{"compound": "amorphous SiO2 with a surface OH density of 4.1 nm⁻²", "system": "C atom (in a molecule with no bond to the surface; bonded to 3 H and C; one of 3 alike) of intact adsorbed tBuOH, θ = 0.69 nm⁻²", "method": "r2SCAN on r2SCAN+rVV10 geometries", "remark": "one small patch, and a learned potential made the glass; the surface is metastable, as it has a lower form", "ground-state partial charge on C from Bader analysis [e]": 0.08, "Bader charge of C with the core hole (hole charge included) [e]": -1.08, "core-hole-induced increase in the adsorbate's Bader electron count (overestimates CT)": 0.05, "range (max − min) of C 1s shifts over like atoms in the initial-state approximation [eV]": 0.07}
{"compound": "surface reaction Ru(C2H5)F4* + H* ⟶ RuF4* + C2H6* on the Al/Ru-terminated RuAl(110) slab", "method": "harmonic transition-state theory on rev-vdW-DF2", "remark": "this method missed its lab check on barriers; only an estimate, as no saddle converged", "200 °C forward rate constant per site at unit coverages, log10(k/s⁻¹)": -6.9, "300 °C forward rate constant per site at unit coverages, log10(k/s⁻¹)": -3.2, "400 °C forward rate constant per site at unit coverages, log10(k/s⁻¹)": -0.6, "log10 of the reverse rate coefficient in s⁻¹ per surface site at 300 °C, for unit coverages of the reacting species": -5.2}
{"compound": "gaseous La(OEt)3⁻", "system": "doublet, anion of: triethoxolanthanum", "method": "ωB97X-D3(BJ)", "zero-point energy [eV]": 5.634}
{"compound": "amorphous In-Zn oxide (In:Zn = 5:1)", "system": "In atom (bonded to 4 O; 3.77 Å from the defect) at interstitial H (charge +1; as a hydroxyl; nearest metals Zn at 2.3 Å, In at 2.4 Å, In at 2.4 Å, In at 2.6 Å and In at 3.7 Å)", "method": "r2SCAN", "remark": "such values missed their lab check, which had only other elements; a learned potential made the glass", "quadrupole coupling constant C_Q of ¹¹⁵In [MHz]": 185, "quadrupolar asymmetry": 0.89}
{"compound": "monoclinic hafnium dioxide", "space_group": "P2_1/c", "system": "Lu-Lu pair (Lu_Hf–Lu_Hf), total magnetic moment 1 μB for q = +1 and 0 μB for q = 0", "method": "DD-r2SCAN", "remark": "such values missed their lab check", "classical (Franck-Condon) emission energy for radiative electron capture at charge +1 [eV]": 4.25}
{"compound": "surface step Al(CH3)3I* + Cu* → Al(CH3)2I* + Cu(CH3)* on the Al/Cu-terminated (101) surface of θ-CuAl2", "method": "r2SCAN+rVV10//rev-vdW-DF2", "remark": "this method puts whole depositions too far uphill; an adsorbate has partly split", "reaction energy relative to isolated adsorbed species, without coadsorbate interactions [eV]": -0.50}
{"compound": "the reaction HCOOH* + Br* → HCOO* + HBr* on W(110)", "method": "optB88-vdW//rev-vdW-DF2", "remark": "the same calculation in rev-vdW-DF2 missed its lab check", "barrier height from the separately adsorbed reactants [eV]": 1.44}
{"compound": "titanium monocarbide", "space_group": "Fm-3m", "system": "N trapped at a vacancy of Ti, N with 5 Ti in its coordination shell, host C pushed out of the lattice sites, energy to create the vacancy included, N supplied by N2 gas, Ti removed to a pure Ti reservoir", "method": "PBEsol on rescaled r2SCAN geometries", "remark": "not checked against measurements", "heat of solution without zero-point correction [eV]": 3.63, "heat of solution with the ZPE correction calculated in r2SCAN [eV]": 3.65}
{"compound": "2-atom Fe nanocluster on a single-layer 1T-SnS2 nanosheet", "system": "putative global minimum, including any reaction with the surface", "method": "PBEsol", "remark": "the same calculation in r2SCAN+rVV10 missed its lab check; an atom lies within the surface; it reacts with the surface, and a lower structure may well be missing; its magnetic state differs between methods", "binding energy per atom relative to isolated adatoms (positive = bound) [eV]": 0.20, "energy per metal atom referenced to the bulk phase of the metal [eV]": 0.77, "E_b = (E_slab + n E_atom − E_cluster/slab)/n [eV]": 4.88}
{"compound": "(111) surface of germanium with one F atop every top-layer Ge atom", "system": "etch step (*Ge)3GeF + MeOH(g) → (*Ge)3Ge(OCH3) + HF(g) (MeOH replacing F), 1.25 nm² supercell", "method": "ωB97M-V//r2SCAN+rVV10 with a CCSD(T) cluster correction", "remark": "not checked against measurements", "adsorption energy of the reactant in the initial state, negative when bound [eV]": -0.67, "energy of the separated products relative to the separated reactants [eV]": -0.16, "energy of the adsorbed product state with respect to the separated reactants [eV]": -0.58, "desorption energy of the product molecule [eV]": 0.41}
{"compound": "the aqueous oxidation of the Ge-Si bond of GeH(SiH3)(OH)-SiH3 (a cluster model of SiGe) by H2O2 with NH3", "system": "3 further explicit waters, etchant at 1 mol/L, its parts already together, multistep oxidation", "method": "B3LYP-D4/C-PCM", "remark": "this method missed its lab check; ωB97M-V's barriers for Ge and SiGe are far above those from measured etch rates", "free-energy increase ΔG at 25 °C between the two states identified by ωB97M-V as setting the barrier [kJ/mol]": 50.1}
{"compound": "SiH4 adsorbed on Co/Si-terminated CoSi(100) precovered with 0.6 iPr-dad per nm²", "system": "1.56 nm² cell, iPr-dad: 1,4-diisopropyl-1,4-diazabutadiene", "method": "rev-vdW-DF2", "remark": "this method missed its lab check on clean surfaces; an adsorbed state may be short-lived", "binding energy to the surface (negative if bound) [eV]": -1.21}
{"compound": "As dangling bond (backed by three Ga) with added OH near the interface of HfO2 on GaAs(110)", "system": "depth 1.1 Å in GaAs, interface 2 = lower (110) GaAs face meeting HfO2", "method": "HISS", "remark": "one site in one model; the site was built around H, so may be tight; a lower structure may be missing; the passivant doesn't stay bonded at the defect; the defect moves or rebonds away from this site; its depth differs with its charge; not checked against measurements", "E_B vs. free OH radical, positive if bound, constant charge -1 [eV]": 3.67, "OH dissociation energy to the free OH radical, Fermi level at the valence-band edge of GaAs [eV]": 3.35, "energy released on binding a free OH radical, Fermi level at the middle of the GaAs band gap [eV]": 4.00, "binding energy of OH (positive for bound) referenced to the free OH radical, E_F at the conduction-band minimum of GaAs [eV]": 4.81}
{"compound": "bare β-Si3N4(10-10)", "system": "Si atom (in C3H9Si; bonded to 3 C, and to N of the surface) of reacted SiMe3Cl (split into C3H9Si (on N) and Cl (on Si)), coverage 0.76 per nm²", "method": "HSE06 ΔSCF on r2SCAN+rVV10 geometries", "remark": "not checked against measurements; other products may be lower", "Si 2p3/2 core-electron binding energy shift (ΔCEBE) from the Si site with 3 C and one Cl as bonded neighbours in an isolated SiMe3Cl molecule [eV]": -0.95}
{"compound": "tantalum mononitride", "space_group": "P-6m2", "system": "dissolved In, element-rich limits at μ_i = μ_i(pure element) or where a vacancy formation energy reaches zero, other compounds neglected", "method": "RPBE on r2SCAN geometries", "remark": "not checked against measurements", "equilibrium activation energy for diffusion by the interstitial mechanism, relative to its most stable site (Ta-rich limit) [eV]": 13.23, "equilibrium activation energy for diffusion by the interstitial mechanism, relative to its most stable site (N-rich limit) [eV]": 15.12}
{"compound": "polar Pca2₁ ZrO2 with anion-site N at 3.12% and charge-compensating O vacancies at 1.56% of the O sites", "system": "(001) film at -2% biaxial strain (Zr32O61N2 cell), homogeneous polar-to-reversed-polar path via tetragonal symmetry", "method": "r2SCAN+rVV10", "V/N_cation at the transition state [Å^3]": 33.08, "calculated E_g (at the transition state) [eV]": 3.80}
{"compound": "a-In–Ga–Zn–O with cation ratio In:Ga:Zn = 1:3:2", "system": "O atom (bonded to 1 In, 1 Ga and 1 Zn; 2.70 Å from the defect) at an O vacancy holding one H (charge +1; as H on metal; the missing O was bonded to 2 In, 1 Ga and 1 Zn; nearest metals In at 2.0 Å, Zn at 2.1 Å, In at 2.4 Å, Ga at 3.0 Å and Ga at 3.3 Å)", "method": "r2SCAN", "remark": "not checked against measurements; a learned potential made the glass; without the cell's charged background, about 0.2 eV higher per unit of positive charge; with the core hole its sign may differ", "initial-state O 1s core-level shift (CLS) from the mean O binding energy in the defect-free film [eV]": -0.05, "initial-state chemical shift of the O 1s XPS binding energy from the same atom's defect-free value [eV]": 0.29}
{"compound": "five-coordinate site of α-AlF3(01-12)", "system": "ligand transfer F* + BCl3 → Cl* + BFCl2, which hands Cl to a top Al atom (originally bonded to 5 F; already with 2 Cl in place of as many F), 1.92 nm² supercell", "method": "r2SCAN+rVV10", "remark": "not checked against measurements; other bonds change too; the ligand ends on another atom", "energy of the separated products relative to the separated reactants [eV]": -0.35}
{"compound": "the first intermediate in the aqueous cleavage of the Si-N bond of Si(NH2)2-NH in the ring Si(NH2)2NH(SiH2NH)3 (a cluster model of silicon nitride) by acid hydrolysis with H3O⁺", "system": "3 further explicit waters, etchant at 1 mol/L, associative path; at this point: adduct", "method": "ωB97M-V/SMD//B3LYP-D4", "Wiberg bond index (WBI) for the Si-N bond to the departing group": 0.77, "IAO atomic charge at the Si centre [e]": 1.72, "IAO charge on the leaving N [e]": -1.18, "Si–O Wiberg index for the newly created bond": 0.41}
{"compound": "WS2", "space_group": "P63/mmc", "system": "2H polytype, in tension along [10-10], other stresses relaxed", "method": "r2SCAN+rVV10", "length of the most stretched W–S bond at 27.5% tensile strain [Å]": 2.796, "length of the most stretched W–S bond at 30% tensile strain [Å]": 2.862}
{"compound": "4H-SiC (P63mc) with O on 6.25% of the C sites (3.0×10²¹ cm⁻³)", "system": "periodic array of neutral dopants, site beside 4 Si (hexagonal), at the undoped r2SCAN lattice, site symmetry m, no spin-orbit coupling", "method": "HSE06 on r2SCAN geometries", "remark": "not checked against measurements; the structure may be peculiar to so small a cell; another form is close in energy, and other methods may prefer it", "calculated E_g between filled and empty bands (doped supercell, sampled k-points) [eV]": 1.161}
{"compound": "pristine Mo(110)", "system": "band of the up-and-down vibration of H bonded to three Mo (mixed with the in-plane vibration of H bonded to three Mo; one mode per cell) at the reacting site after the step OMe* → H2C=O* + H* (earlier: OMe is adsorbed alone), 1.1 nm² surface cell", "method": "r2SCAN+rVV10", "remark": "the product may have lower forms", "contribution of the assigned motion to the band [%]": 68}
{"compound": "a-In–Ga–Zn–O with cation ratio In:Ga:Zn = 3:2:1", "system": "O atom (bonded to 2 In and 1 Ga; 2.06 Å from the defect) at an O vacancy with one H 2.0 Å away (charge -1; as H on metal; the missing O was bonded to 3 In and 1 Ga; the metals nearest to the vacant site are Ga at 1.8 Å, In at 1.8 Å, In at 2.2 Å, In at 2.4 Å and Ga at 3.8 Å)", "method": "r2SCAN", "remark": "such values missed their lab check; a learned potential made the glass; it may ionize in a larger cell; metals trap two of the electrons, and in HSE06 such forms are almost never as stable as charge +1", "¹⁷O NMR quadrupolar coupling parameter C_Q [MHz]": 6.36, "quadrupolar asymmetry": 0.29}
{"compound": "rhombohedral lanthanum aluminum oxide", "system": "vanadium dopant on an Al site, ground-state structure at each charge state q", "method": "r2SCAN", "remark": "rough, as the host's stress is far from linear; not checked against measurements", "pressure derivative of the (+2/+1) level position above the valence-band maximum [meV/GPa]": 6, "pressure coefficient of E_C − ε(+2/+1) [meV/GPa]": -12}